Computed values

monoclinic ZrO₂, hafnium substitutional on zirconium neighboring an yttrium substitutional on zirconium, charge +1, spin 1, about C1 symmetry, nucleus: O with 3 Zr at 2.09 to 2.40 Å and 1 O at 2.26 Å, 2.68 Å from the atom with the most spin by HSE06 => p-orbital spin population in the atom's PAW sphere 0.452 electrons
anatase TiO2 (space group I41/amd), Al on Ti's site next to F on O's site, charge +1, spin 1/2, about C1 symmetry, nucleus: O with 1 Al at 1.94 Å and 2 Ti at 2.07 to 2.28 Å, with the most spin by HSE06 (remark: a lower, rearranged state exists) => p-orbital spin population in the atom's PAW sphere 0.707 electrons
quartz (SiO₂) (space group P3₂21), sulfur substitutional on oxygen neighboring interstitial copper, charge 0, spin 1/2, about C1 symmetry, nucleus: O with 2 Si at 1.62 to 1.63 Å, 4.48 Å from the atom with the most spin by HSE06 (remark: this charge is never the stable one) => p-orbital spin population in the atom's PAW sphere 0.009 electrons
hexagonal La₂O₃, germanium substitutional on lanthanum neighboring a germanium substitutional on lanthanum, charge +1, spin 1/2, about C1 symmetry, nucleus: O with 1 Ge at 1.79 Å and 2 La at 2.44 to 2.45 Å, 2.74 Å from the atom with the most spin by HSE06 (remark: this charge is never the stable one) => p-orbital spin population in the atom's PAW sphere 0.033 electrons
wurtzite GaN (space group P6₃mc), manganese substitutional on gallium neighboring interstitial fluorine, charge 0, spin 3/2, about Cs symmetry, nucleus: N with 3 Ga at 1.93 to 2.05 Å and 1 Mn at 1.97 Å, 1.97 Å from the atom with the most spin, mean of 2 alike by HSE06 => p-orbital spin population in the atom's PAW sphere -0.121 electrons
monoclinic HfO2 (space group P21/c), Zr on Hf's site next to interstitial O, charge -1, spin 1/2, about C1 symmetry, nucleus: O with 2 Hf at 2.04 to 2.14 Å and 1 Zr at 2.06 Å, 2.52 Å from the atom with the most spin by HSE06 (remark: this charge is never the stable one) => p-orbital spin population in the atom's PAW sphere 0.027 electrons
wurtzite AlN, hafnium substitutional on aluminum neighboring the nitrogen self-interstitial, charge +1, spin 1/2, about C1 symmetry, nucleus: N with 4 Al at 1.86 to 1.90 Å, 3.68 Å from the atom with the most spin, mean of 2 alike by HSE06 => p-orbital spin population in the atom's PAW sphere 0.020 electrons
α-Al₂O₃ (space group R3̄c), zinc substitutional on aluminum neighboring a vacant oxygen site, charge +2, spin 1/2, about C1 symmetry, nucleus: O with 4 Al at 1.86 to 1.98 Å, 2.69 Å from the atom with the most spin, mean of 2 alike by HSE06 => p-orbital spin population in the atom's PAW sphere 0.021 electrons
h-BN (space group P6₃/mmc), beryllium substitutional on boron neighboring a silicon substitutional on boron, at the measured lattice, charge -1, spin 1/2, about C1 symmetry, nucleus: N with 2 B at 1.41 to 1.44 Å and 1 Si at 1.70 Å, 1.7 Å from the atom with the most spin by HSE06 (remark: this charge is never the stable one) => p-orbital spin population in the atom's PAW sphere 0.033 electrons
zircon-type HfSiO₄, yttrium substitutional on hafnium neighboring a vacant oxygen site, charge 0, spin 1/2, about Cs symmetry, nucleus: O with 1 Si at 1.62 Å and 2 Hf at 2.13 to 2.29 Å, 1.62 Å from the atom with the most spin, mean of 2 alike by HSE06 (remark: this charge is never the stable one) => p-orbital spin population in the atom's PAW sphere 0.045 electrons
rutile GeO2 (space group P42/mnm), F on O's site next to a vacancy of O, charge 0, spin 1/2, about C2v symmetry, nucleus: O with 3 Ge at 1.88 to 1.89 Å, 4.37 Å from the atom with the most spin, mean of 4 alike by HSE06 => p-orbital spin population in the atom's PAW sphere 0.003 electrons
HfZrO4 (space group Pc), Al on Zr's site next to Ta on Hf's site, polar orthorhombic phase, Hf and Zr in alternate (001) planes, charge +1, spin 1/2, about C1 symmetry, nucleus: O with 1 Al at 1.98 Å, 1 Zr at 2.04 Å and 1 Hf at 2.15 Å, 2.43 Å from the atom with the most spin by HSE06 (remark: a lower, rearranged state exists) => p-orbital spin population in the atom's PAW sphere 0.105 electrons